Calculated properties

[GFN1-xTB (tight binding)] Ti3Se5 (P-1), neutral Ti vacancy (site 4 of 4), 32-atom cell: density of states within about 0.4 eV of the Fermi level = 2.155 states/eV per atom